Simulation summary

Calculations on Sr4HgPb2 (space group R-3m) with r2SCAN yield a calculated band-gap energy of 0.3 eV.
With HISS+SOC, we obtain for a (010) slab of In3BAs2Sb2 (space group Cm) (6.3 Å thick layer) a calculated band-gap energy of 0.8 eV.